## ZrSi2 (Cmcm), C49 structure, axes c < a < b, in shear on (010) along [100], other stresses relaxed
DFT-r2SCAN results
strain normal to the plane (at 18.6% shear strain): 4.8 %
strain normal to the plane (at 19.2% shear strain): 5.2 %
strain normal to the plane (at 19.7% shear strain): 5.2 %
strain normal to the plane (at 20.1% shear strain): 5.2 %
strain normal to the plane (at 21% shear strain): 5.3 %

## Co (P63/mmc), under a constant hydrostatic pressure of 4 GPa, in shear on (0001) along [1-100], other stresses relaxed, stress and strain counted from the hydrostatic state
DFT-PBEsol results
strain normal to the plane (at 14% shear strain): 0.6 %

## WC (P-6m2), WC-type structure, in biaxial tension in (10-10), equal strains in the plane, free along its normal
DFT-r2SCAN results
strain normal to the plane (at 0.8% biaxial strain): -0.4 %
strain normal to the plane (at 2% biaxial strain): -1.1 %
strain normal to the plane (at 4% biaxial strain): -2.0 %
strain normal to the plane (at 6% biaxial strain): -2.9 %
strain normal to the plane (at 8% biaxial strain): -3.8 %
strain normal to the plane (at 10% biaxial strain): -4.5 %

## InAs (F-43m), in biaxial tension in (111), equal strains in the plane, free along its normal
DFT-r2SCAN results
strain normal to the plane (at 12% biaxial strain): -5.8 %
strain normal to the plane (at 14% biaxial strain): -6.5 %
strain normal to the plane (at 16% biaxial strain): -7.3 %
strain normal to the plane (at 18% biaxial strain): -8.1 %
strain normal to the plane (at 20% biaxial strain): -8.6 %
strain normal to the plane (at 22% biaxial strain): -9.2 %

## Ti$_{2}$N (dititanium nitride) (P4$_{2}$/mnm, no. 136), anti-rutile-type structure, in shear on (010) along [001], other stresses relaxed
DFT-r2SCAN results
strain normal to the plane (at 18.4% shear strain): 3.4 %
strain normal to the plane (at 19.2% shear strain): 4.2 %
strain normal to the plane (at 21% shear strain): 5.4 %

## PtCoO$_{2}$ (platinum cobaltate) (R-3m, no. 166), delafossite structure, in shear on (0001) along [01-10], other stresses relaxed
DFT-r2SCAN results
strain normal to the plane (at 1.4% shear strain): 0.0 %
strain normal to the plane (at 3.5% shear strain): 0.0 %
strain normal to the plane (at 7% shear strain): -0.2 %
strain normal to the plane (at 10.5% shear strain): -0.3 %
strain normal to the plane (at 14% shear strain): -0.6 %
strain normal to the plane (at 17.5% shear strain): -0.8 %

## SrF$_{2}$ (strontium difluoride) (Fm-3m, no. 225), cubic fluorite, shear plane (001), shear direction [110], all other σ$_{ij}$ = 0
DFT-r2SCAN results
remark: past the first instability in r2SCAN
strain normal to the plane (at 24.5% shear strain): 1.6 %
strain normal to the plane (at 28% shear strain): 2.5 %
strain normal to the plane (at 31.5% shear strain): 3.7 %

## Ge (germanium) (Fd-3m, no. 227), ordered substitutional alloy with S occupying 1/16 of the Ge sites, F-43m Ge$_{15}$S cell, zero net charge, (111)[11-2] shear deformation with all other strains free to relax
DFT-r2SCAN results
strain normal to the plane (at 21% shear strain): 0.9 %
strain normal to the plane (at 24.5% shear strain): 0.9 %
strain normal to the plane (at 26.2% shear strain): 0.8 %
strain normal to the plane (at 28% shear strain): 0.6 %
strain normal to the plane (at 29.8% shear strain): 0.5 %
strain normal to the plane (at 31.5% shear strain): 0.3 %